First-principles data

| compound | symmetry | method | reflectance at 450 nm [%] | reflectance at 550 nm [%] | reflectance at 633 nm [%] | reflectance at 650 nm [%] |
|---|---|---|---|---|---|---|
| Y3MgSc3Se8 | R-3m, no. 166 | r2SCAN | 15 | 6 | 13 | 16 |
| SrCaAg4 | Imm2, no. 44 | r2SCAN | 68 | 72 | 66 | 65 |
| LaPt4In6 | I-42m, no. 121 | r2SCAN | 57 | 57 | 54 | 53 |
| Y2Ni5B4 | C2/m, no. 12 | r2SCAN | 45 | 46 | 54 | 55 |
| Sr2Mg3InSn4 | P-4m2, no. 115 | r2SCAN | 63 | 52 | 53 | 52 |
| MoGaB | Cmcm | r2SCAN | 54 | 46 | 43 | 43 |
| L12 LuAl3 | - | r2SCAN | 61 | 62 | 60 | 60 |
| Zr3C2Sb | P63/mmc, no. 194 | r2SCAN | 43 | 49 | 60 | 60 |
| ScMg8Pt6 | R-3, no. 148 | r2SCAN | 55 | 51 | 55 | 57 |
| Mg5NiAu6 | Immm, no. 71 | r2SCAN | 76 | 77 | 77 | 77 |
| Y5Ge4 | Cmce | r2SCAN | 39 | 43 | 44 | 44 |
| Y2Rh4Ge3 | Cmce, no. 64 | r2SCAN | 51 | 53 | 51 | 51 |
| In5Ga2 | P4/mbm, no. 127 | r2SCAN | 92 | 92 | 92 | 92 |
| Ni9Si4B2 | I-42m, no. 121 | r2SCAN | 47 | 49 | 51 | 51 |
| La3ScSn2 | Immm, no. 71 | r2SCAN | 43 | 45 | 50 | 50 |
| Zr5Sn3O | P63/mcm, no. 193 | r2SCAN | 47 | 47 | 50 | 49 |